Calculated properties

Crystal	Case	Method	Remark	Result
β-Si3N4(0001) with 6.0 NH2/nm² and 6.0 NH/nm²	band of the umbrella of CH3 bonded to N (2 modes per cell) at the reacting site after the step N-H* + Mo(NtBu)2(NMe2)2 → N-Mo(NtBu)2(NMe2)* + HNMe2, 1.5 nm² cell	GGA-PBEsol	not checked against measurements; the product may have lower forms; rough, from few k-points	infrared intensity (per cell, summed over both in-plane directions) 6.5 km/mol
wurtzite Al0.67Sc0.33N(0001) thin-film capacitor with its top and bottom Mo(110) electrodes shorted together	8 cation planes thick, ordered alloy with zigzag chains of the rarer cation, bcc Mo strained to fit the film, single domain, with Ga in place of all the outermost cations at its top interface, polarized away from the top interface	PBEsol with a finer k-mesh on r²SCAN+rVV10 geometries	the same calculation in HSE06 missed its lab check; an interface reacted	electron barrier (interface that the polarization points away from) 0.45 eV; electron barrier (interface that the polarization points toward) 1.23 eV; hole barrier (interface that the polarization points away from) 2.51 eV; hole barrier (interface that the polarization points toward) 1.74 eV
amorphous In-Ga-Zn oxide (In:Ga:Zn = 3:2:1)	In atom (bonded to 5 O; 3.48 Å from the defect) at an O vacancy holding one H (charge -1; as H on metal; the missing O was bonded to 2 In, 1 Ga and 1 Zn; nearest metals Ga at 2.1 Å, In at 2.1 Å, Zn at 2.5 Å, In at 2.5 Å and In at 3.6 Å)	LAK on r²SCAN geometries	such values missed their lab check, which had only other elements; a learned potential made the glass; metals trap two of the electrons, and in HSE06 such forms are almost never as stable as charge +1; includes a lasting rearrangement of the glass	quadrupole coupling C_Q of ¹¹⁵In -184 MHz
zinc blende indium phosphide	hydrogen–vacancy defect pair (H_i–v_In), charge -1, spin 1/2, about Cs symmetry, nucleus: In with 4 P at 2.54 to 2.57 Å, 2.56 Å from the atom with the most spin, mean of 2 alike	HSE	the isotropic part lacks core polarization	principal ¹¹⁵In hyperfine value (smallest in size) -95.0 MHz; principal ¹¹⁵In hyperfine value (middle in size) -99.9 MHz; principal ¹¹⁵In hyperfine value (largest in size) -105 MHz